1. PCl3 adsorbed on amorphous SiO2 with 4.1 OH per nm², coverage 0.69 per nm², intact: RPBE-D3//r²SCAN+rVV10 (remark: the same calculation in r2SCAN+rVV10 missed its lab check; one small patch, and a learned potential made the glass; the surface is metastable, as it has a lower form) adsorption energy (negative if bound) -0.58 eV
2. InMe3 adsorbed on Si(111), with one CH3 on each top Si atom, intact molecule, surface coverage 0.87 nm^-2: r²SCAN+rVV10 (remark: not checked against measurements) adsorption energy (negative if bound) -0.49 eV